At the r²SCAN+rVV10//rev-vdW-DF2 level, the reaction Ni(iPr-amd)* → Ni* + iPr-amd* on Si-terminated NiSi2(111) (iPr-amd: N,N'-diisopropylacetamidinate) (remark: the same calculation in rev-vdW-DF2 missed its lab check; the surface itself rearranges; the barrier may be too low, as DFT didn't follow the whole path) shows an E_TS − E_IS, with the adsorbed reactant as initial state of 1.69 eV.
According to ωB97X-D3(BJ), the post-reactive complex for SnCl4 + Zn(C2H5)2 → Sn(C2H5)Cl3 + Zn(C2H5)Cl (ligand exchange, gas phase) (in the singlet electronic state) has a separation of the zinc and chlorine atoms between which the reaction forms a bond of 2.19 Å and a Zn–Cl Mayer BO (bond made in the reaction) of 0.80.